Computed values

* thermal ALD cycle MoF6 / purge / HCOOH / purge for Mo on Mo(111), doses: 10 Pa for 2 s then 100 Pa for 10 s, with 5 s purges: a mean-field microkinetic model on rev-vdW-DF2 (worse than guessing on published processes) (remark: this model missed its lab check; saturation is unsure, as dense layers rebuild the surface; no growth of Mo, with solid MoF3 favoured; that may be false, as this functional puts deposition too far uphill) net per-cycle Mo growth at 100 °C 0.00 atoms/nm²